{"formula": "AlIn5N3Sb3", "sg": "Amm2, #38", "xc": "MACE-MPA-0 (machine-learned potential)", "lowest ω_opt(Γ) (< 0 if imaginary) [cm⁻¹]": -216.8}